Calculated properties

crystal; symmetry; theory; result
MnOs; P6_3/mmc; r2SCAN meta-GGA; atomic volume 14 Å^3/atom
ClHe4NaO4; F-43m; the Bethe-Salpeter equation (on r2SCAN's bands); "Bethe-Salpeter binding energy E_b of the first singlet exciton 4.027 eV; splitting between the lowest singlet and the lowest bright exciton 1130 meV; total oscillator strength f_tot of the first bright exciton 2.30 per nm³; f_osc (first bright exciton, optimal polarization) 2.3 per nm³; singlet–triplet energy gap ΔE_ST 763.8 meV"